{"compound": "Fe1 Ru2 V5", "space_group": "I4/mmm, #139", "system": "(100) surface, d_slab = 8.3 Å", "method": "DFT-PBEsol", "density of states within about 0.2 eV of the Fermi level [states/eV per atom]": 1.075}
{"compound": "Pd2SnTe3Se3", "space_group": "Cm", "system": "neutral Pd-on-Se antisite (next to 3 Pd), 27-atom cell", "method": "DFT-PBEsol", "mean outward shift of the defect site's first shell of neighbours [Å]": -0.014, "largest shift of a host atom [Å]": 0.364}